formula	space group	observed	functional	remark	result
MgYPt4	F-43m, No. 216	-	r²SCAN	-	Hill-averaged Poisson ratio 0.324; longitudinal wave velocity of the polycrystalline aggregate 4.435 km s⁻¹; transverse wave speed cT in a polycrystalline solid 2.261 km s⁻¹; Debye temperature from elastic constants 288.4 K
TaMn4Ru	F-43m	-	HSE06	-	Hill-averaged Poisson ratio 0.310; longitudinal wave velocity of the polycrystalline aggregate 6.259 km s⁻¹; transverse wave speed cT in a polycrystalline solid 3.287 km s⁻¹; Debye temperature from elastic constants 477.5 K
antiperovskite La3InO	Pm-3m, No. 221	-	HSE06	-	Hill-averaged Poisson ratio 0.254; longitudinal wave velocity of the polycrystalline aggregate 4.258 km s⁻¹; transverse wave speed cT in a polycrystalline solid 2.446 km s⁻¹; Debye temperature from elastic constants 272.4 K
VRh7	Fm-3m, No. 225	-	HSE06	-	Hill-averaged Poisson ratio 0.243; longitudinal wave velocity of the polycrystalline aggregate 6.679 km s⁻¹; transverse wave speed cT in a polycrystalline solid 3.890 km s⁻¹; Debye temperature from elastic constants 541.5 K
Au7Si	Fm-3m	-	PBEsol	-	Hill-averaged Poisson ratio 0.448; longitudinal wave velocity of the polycrystalline aggregate 3.271 km s⁻¹; transverse wave speed cT in a polycrystalline solid 1.000 km s⁻¹; Debye temperature from elastic constants 132.4 K
LiYAuGa	F-43m	-	PBEsol	-	Hill-averaged Poisson ratio 0.425; longitudinal wave velocity of the polycrystalline aggregate 3.286 km s⁻¹; transverse wave speed cT in a polycrystalline solid 1.189 km s⁻¹; Debye temperature from elastic constants 150.7 K
Cs2Na2HgAs2	R-3m, No. 166	-	PBEsol	doubtful: two programs disagree under PBEsol	Hill-averaged Poisson ratio 0.364; transverse wave speed cT in a polycrystalline solid 1.022 km s⁻¹; Debye temperature from elastic constants 102.7 K
cubic perovskite BaNbO3	-	-	PBEsol	-	Hill-averaged Poisson ratio 0.280; longitudinal wave velocity of the polycrystalline aggregate 6.817 km s⁻¹; transverse wave speed cT in a polycrystalline solid 3.767 km s⁻¹; Debye temperature from elastic constants 523.8 K
Hg2CuTi-type Ti2CoGe	-	-	r²SCAN	-	Hill-averaged Poisson ratio 0.316; longitudinal wave velocity of the polycrystalline aggregate 5.962 km s⁻¹; transverse wave speed cT in a polycrystalline solid 3.091 km s⁻¹; Debye temperature from elastic constants 427.7 K
Ra2ZnTeO6	Fm-3m, No. 225	-	HISS	-	Hill-averaged Poisson ratio 0.360
ScIrCoAl	F-43m	-	HSE06	-	Hill-averaged Poisson ratio 0.230; longitudinal wave velocity of the polycrystalline aggregate 6.051 km s⁻¹; transverse wave speed cT in a polycrystalline solid 3.582 km s⁻¹; Debye temperature from elastic constants 490.0 K
Ba4Ag	Pm-3m, No. 221	-	HSE06	-	Hill-averaged Poisson ratio 0.253; longitudinal wave velocity of the polycrystalline aggregate 2.418 km s⁻¹; transverse wave speed cT in a polycrystalline solid 1.391 km s⁻¹; Debye temperature from elastic constants 117.1 K
aluminum orthophosphate	I-4, No. 82	AlPO4 (α-quartz type, P3121): Poisson's ratio = 0.09 (298 K, Hill average from single-crystal constants, ultrasonic pulse)	PBEsol	doubtful: two programs disagree under PBEsol	Hill-averaged Poisson ratio 0.088
LuRu3B	Pm-3m	-	HSE06	-	Hill-averaged Poisson ratio 0.264; longitudinal wave velocity of the polycrystalline aggregate 5.808 km s⁻¹; transverse wave speed cT in a polycrystalline solid 3.290 km s⁻¹; Debye temperature from elastic constants 450.4 K
Sr2AuAs	Fm-3m, No. 225	-	PBEsol	-	Hill-averaged Poisson ratio 0.245; longitudinal wave velocity of the polycrystalline aggregate 3.544 km s⁻¹; transverse wave speed cT in a polycrystalline solid 2.060 km s⁻¹; Debye temperature from elastic constants 228.1 K
BaRhIrAl2	I-4m2	-	PBEsol	-	Hill-averaged Poisson ratio 0.266; longitudinal wave velocity of the polycrystalline aggregate 4.045 km s⁻¹; transverse wave speed cT in a polycrystalline solid 2.284 km s⁻¹; Debye temperature from elastic constants 278.0 K
Ba2HfTaO6	Fm-3m	-	PBEsol	-	Hill-averaged Poisson ratio 0.278; longitudinal wave velocity of the polycrystalline aggregate 5.991 km s⁻¹; transverse wave speed cT in a polycrystalline solid 3.324 km s⁻¹; Debye temperature from elastic constants 458.8 K
MgTiIrAl	F-43m, No. 216	-	r²SCAN	-	Hill-averaged Poisson ratio 0.286; longitudinal wave velocity of the polycrystalline aggregate 5.780 km s⁻¹; transverse wave speed cT in a polycrystalline solid 3.163 km s⁻¹; Debye temperature from elastic constants 425.8 K
Ir3In	Pm-3m	-	optB86b-vdW	-	Hill-averaged Poisson ratio 0.347; longitudinal wave velocity of the polycrystalline aggregate 4.558 km s⁻¹; transverse wave speed cT in a polycrystalline solid 2.204 km s⁻¹; Debye temperature from elastic constants 295.1 K
Tl2SiCl6	Fm-3m, No. 225	-	N12	-	Hill-averaged Poisson ratio 0.382; longitudinal wave velocity of the polycrystalline aggregate 1.827 km s⁻¹; transverse wave speed cT in a polycrystalline solid 0.799 km s⁻¹; Debye temperature from elastic constants 90.69 K
Pd7Hg	Fm-3m, No. 225	-	PBEsol	-	Hill-averaged Poisson ratio 0.378; longitudinal wave velocity of the polycrystalline aggregate 4.440 km s⁻¹; transverse wave speed cT in a polycrystalline solid 1.967 km s⁻¹; Debye temperature from elastic constants 267.4 K
TaIrTiAl	F-43m, No. 216	-	HISS	not the ground state	Hill-averaged Poisson ratio 0.258; longitudinal wave velocity of the polycrystalline aggregate 5.620 km s⁻¹; transverse wave speed cT in a polycrystalline solid 3.211 km s⁻¹; Debye temperature from elastic constants 426.5 K
Cu3PdNi4	R-3m, No. 166	-	PBEsol	-	Hill-averaged Poisson ratio 0.325; longitudinal wave velocity of the polycrystalline aggregate 5.597 km s⁻¹; transverse wave speed cT in a polycrystalline solid 2.848 km s⁻¹; Debye temperature from elastic constants 423.5 K
CsLiTeO4	F-43m, No. 216	-	PBEsol	-	Hill-averaged Poisson ratio 0.354; longitudinal wave velocity of the polycrystalline aggregate 3.597 km s⁻¹; transverse wave speed cT in a polycrystalline solid 1.708 km s⁻¹; Debye temperature from elastic constants 203.8 K
KPN2	Fd-3m, No. 227	-	GAM	-	Hill-averaged Poisson ratio 0.245; longitudinal wave velocity of the polycrystalline aggregate 10.17 km s⁻¹; transverse wave speed cT in a polycrystalline solid 5.910 km s⁻¹; Debye temperature from elastic constants 832.4 K
thallous chloroplatinate	Fm-3m, No. 225	-	PBEsol	-	Hill-averaged Poisson ratio 0.297; longitudinal wave velocity of the polycrystalline aggregate 2.339 km s⁻¹; transverse wave speed cT in a polycrystalline solid 1.257 km s⁻¹; Debye temperature from elastic constants 142.5 K
B1 zinc monoxide	-	ZnO (P63mc): longitudinal speed of sound = 6.4 km/s (300 K), transverse speed of sound = 2.945 km/s (300 K); ZnO (wurtzite, P63mc): Poisson's ratio = 0.35 (Voigt average from measured single-crystal stiffnesses), Debye temperature = 416 K (calorimetric, low-temperature limit)	PET-OMAD-S (machine-learned potential)	-	Hill-averaged Poisson ratio 0.318; longitudinal wave velocity of the polycrystalline aggregate 6.195 km s⁻¹; transverse wave speed cT in a polycrystalline solid 3.202 km s⁻¹; Debye temperature from elastic constants 500.2 K
TaRh2Ga	I4/mmm, No. 139	-	PBEsol	-	Hill-averaged Poisson ratio 0.352; longitudinal wave velocity of the polycrystalline aggregate 5.195 km s⁻¹; transverse wave speed cT in a polycrystalline solid 2.483 km s⁻¹; Debye temperature from elastic constants 341.2 K
Ta3As	Pm-3n, No. 223	-	HSE06	-	Hill-averaged Poisson ratio 0.291; longitudinal wave velocity of the polycrystalline aggregate 4.694 km s⁻¹; transverse wave speed cT in a polycrystalline solid 2.547 km s⁻¹; Debye temperature from elastic constants 330.3 K
vacancy-ordered double perovskite Cs2RuBr6	-	-	PBEsol	-	Hill-averaged Poisson ratio 0.278; longitudinal wave velocity of the polycrystalline aggregate 2.047 km s⁻¹; transverse wave speed cT in a polycrystalline solid 1.135 km s⁻¹; Debye temperature from elastic constants 118.0 K
Heusler TaRu2Al	-	-	r²SCAN	-	Hill-averaged Poisson ratio 0.260; longitudinal wave velocity of the polycrystalline aggregate 6.275 km s⁻¹; transverse wave speed cT in a polycrystalline solid 3.575 km s⁻¹; Debye temperature from elastic constants 484.5 K
GaTaO4	F-43m	-	PBEsol	-	Hill-averaged Poisson ratio 0.410; longitudinal wave velocity of the polycrystalline aggregate 5.833 km s⁻¹; transverse wave speed cT in a polycrystalline solid 2.273 km s⁻¹; Debye temperature from elastic constants 262.2 K